| compound | symmetry | method | remark | energy of mixing ΔE_mix (reference states: RuNi₂Al₃ and RuNi₂Ge₃, both in space group P4/mmm) [meV per atom] |
|---|---|---|---|---|
| Ru₂Ni₄Al₃Ge₃ | I4/mmm | DFT-LDA | doubtful: it includes the strain energy of another functional's geometry | -25.75 |